Calculated properties

## VRuBe4 (F-43m)
r2SCAN meta-GGA results
net spin moment: 0.0 μB per atom